Crystal & Space group & Method & Theoretical minimum direct band gap [eV] \\
\hline
monoclinic Cl7 Fe2 Fr1 & C2/c & r²SCAN+U & 2.69 \\
orthorhombic Br2 Ca1 O6 & Fdd2 & DFT-HSE06 & 6.08 \\
Mg5SeS4 & I4/mmm & DFT-HSE06 & 3.66 \\
Ni6PtO8 & Fm-3m & r²SCAN+U & 3.01 \\